Ta₂Ni₃S₈ (space group Pbam) | derived from AMSET without the carriers' screening of phonons (r²SCAN's bands fitted to HSE06's, with spin-orbit coupling), and from the phonons' Boltzmann equation (r²SCAN) | ZT_max (p-type, T = 300 K, calculated κph): 0.0269
Rb₃Pd₄F₁₂ (space group R3̄m) | DFT (r2SCAN) | formation energy: -1.99 eV atom⁻¹
Ti₂Si₂O₇ (space group C2/m), (111) face | r²SCAN+rVV10 | surface energy: 1.32 J/m2
stannite Cu₂MgSnSe₄, temperature: 300 | DFT (r2SCAN) | LTC in the direction of easiest heat flow at 300 K from the phonon Boltzmann equation at the r2SCAN level: 5.15 W/(m K) | r2SCAN-BTE orientationally averaged lattice thermal conductivity at 300 K in the isotopically pure limit: 4.96 W/(m K) | relative weight of four-phonon processes in the scattering of heat-conducting phonons at 300 K (r2SCAN Boltzmann transport): 20.0 % | thermal-conductivity-weighted median phonon mean free path at 300 K from r2SCAN BTE calculations: 177.7 nm | r2SCAN-BTE κl ∥ a at 300 K: 5.15 W/(m K) | lattice contribution to the thermal conductivity along b at 300 K (Boltzmann transport, r2SCAN meta-GGA): 5.15 W/(m K)
YThAs₂ (space group I4₁/amd) | r²SCAN+rVV10 | density ρ: 7.58 g cm⁻³ | ΔE vs. competing phases: 9 meV per atom | cohesive energy: 5.91 eV atom⁻¹ | electronic density of states at the Fermi level N(EF): 0.38 per eV per atom
CrAsSe₃ (space group C2/m) | r²SCAN+rVV10 | V/N: 23.4 Å³/atom
AgInSnSe₄ (space group I4̄) | r²SCAN+rVV10 | theoretical minimum direct band gap: 1.03 eV
LaLuPt (space group P4/nmm) | r²SCAN+D4 | V/N: 26.5 Å³/atom
Ba2Al3Si (space group Pmm2) | phonons alone in r²SCAN, at 300 K | electron mean free path λ at 300 K (r2SCAN, with any SOC correction): 3.5 nm | phonon-limited electrical resistivity at 300 K (r2SCAN, including any spin-orbit correction): 88.91 uOhm cm
chalcopyrite MgGeP₂ | an optimally tuned hybrid with spin-orbit coupling | theoretical E_gap: 2.22 eV [lab value: MgGeP2 (sphalerite, F-43m): band gap 2.0 eV]
BaSnGe₃O₉ (space group P6̄c2), gap: HSE06, wavelength: 589, thickness: 500 | r²SCAN with independent particles and HSE06's gap, where absorption reaches 1 per μm (remark: by direct transitions alone, 0.73 eV above the indirect gap) | optical absorption edge taken at α = 1 μm⁻¹: 5.69 eV
Lu3Al (space group P63/mmc), (10-12) surface | DFT (r2SCAN) | E_vac − EF: 3.29 eV
CsTlCaO3 (space group Cmcm) | DFT (r2SCAN) | formation energy: -1.78 eV atom⁻¹
Mn₃Ga₂Al (space group P4/mmm) | DFT (PBEsol) | intrinsic (phonon-limited) resistivity along the easy transport direction at 300 K: 16.58 uOhm cm | absolute value of the average spin polarisation of the phonon-limited current: 0.00 % | largest phonon-limited transport spin polarisation along any direction: 0.00 %
LiMnCl3 (space group R-3) | DFT (r2SCAN) | largest site-resolved magnetic moment: 4.44 μ_B | net magnetization: 0.00 T | magnetic energy difference ΔE = E_other − EFM (lowest-energy other order): -1 meV per magnetic atom
Ca₅CdO₆ (space group C2/m), temperature: 300 | DFT (r2SCAN) | lattice thermal conductivity along the c axis at 300 K (BTE, r2SCAN): 8.94 W/(m K)
Ti3AlC (space group Pm-3m) | PBEsol, harmonic | PBEsol frequency of the lowest zone-center optical mode (imaginary given as negative): 227 cm-1 | highest Γ-point phonon frequency without LO-TO splitting (PBEsol): 708 cm-1 | minimum phonon wavenumber over wave vectors that double the unit cell (DFT-PBEsol, negative when imaginary): -20 cm-1 | largest imaginary phonon frequency from PBEsol (shown as negative, 0 if none): -20 cm-1 | highest phonon frequency calculated with PBEsol: 708 cm-1
BaCuO2 (space group P4/mmm) | r²SCAN+U | density ρ: 6.38 g cm⁻³ | ΔE vs. competing phases: 65 meV per atom
tetragonal BiOBr | rev-vdW-DF2 | magnetization M: 0.00 Bohr magnetons per atom
Au₄InSb₃ (space group P6̄m2) | r²SCAN+rVV10 | mean imaginary relative permittivity ε″ due to interband transitions in the 800–2500 nm range: 59.4 | ⟨σ_abs⟩/V over the 700–1350 nm band for a small sphere in H₂O: 2.87 μm² per μm³ | ⟨σ_abs⟩/V over the 400–700 nm band for a small sphere in H₂O: 14.8 μm² per μm³
Zn₂SiTe₄ (space group I4̄), temperature: 300 | r²SCAN+rVV10 | LTC in the direction of easiest heat flow at 300 K from the phonon Boltzmann equation at the r2SCAN level: 6.09 W/(m K) | r2SCAN-BTE orientationally averaged lattice thermal conductivity at 300 K in the isotopically pure limit: 5.62 W/(m K) | relative weight of four-phonon processes in the scattering of heat-conducting phonons at 300 K (r2SCAN Boltzmann transport): 8.0 % | thermal-conductivity-weighted median phonon mean free path at 300 K from r2SCAN BTE calculations: 71.1 nm | r2SCAN-BTE κl ∥ a at 300 K: 6.09 W/(m K) | lattice contribution to the thermal conductivity along b at 300 K (Boltzmann transport, r2SCAN meta-GGA): 6.09 W/(m K)
YNb₃O₉ (space group Pmc2₁) | TASK | TASK-calculated energy separation between the lowest direct gap and the fundamental gap: 0.09 eV
LaNi₂Al₅ (space group Immm) | DFT (r2SCAN) | theoretical E_gap: 0.00 eV
Zr₆CoAs₂ (space group P6̄2m), (101̄0) face, no spin | DFT (r2SCAN) | E_vac − EF: 3.78 eV